First-principles data

compound, system, method, remark, total silicon spin population [electrons], total vanadium spin population [electrons]
c-Si, "vanadium interstitial, charge 0, spin 5/2, about Td symmetry", HSE06 hybrid DFT, the ground state is unsure, 2.06, 2.94